Simulation summary

r2SCAN+rVV10 run on ordered PdSe0.5S1.5 (space group P21, no. 4) finished: density of states within about 0.4 eV of the Fermi level = 0.128 states/eV per atom